DFT results

Compound, Symmetry, System, Theory, Energy relative to the unstrained cell [meV/atom], "Mean in-plane stress, positive in tension [GPa]"
Z-phase TaCrN, P4/nmm, -0.75% biaxial strain in the (001) plane, MACE-MPA-0 (machine-learned potential), 2.286, -4.468